We ran DFT (LDA) on cesium selenide (CsSe3) (P-1) (+2.4% [001] uniaxial strain, lateral dimensions fixed) and found that its calculated minimum direct band gap is 0.995 eV.
When intermetallic HfPdMn (I4mm) is calculated with DFT (LDA) (remark: not the ground state; doubtful: it includes the strain energy of another functional's geometry), the E_form is -0.13 eV per atom.